Calculated properties

## NbSnS3Se (No. 156), at the lattice parameters of NbPtS3Se
HSE06 results
density of states N(E) averaged over approximately E_F ± 0.2 eV: 0.297 states/eV per atom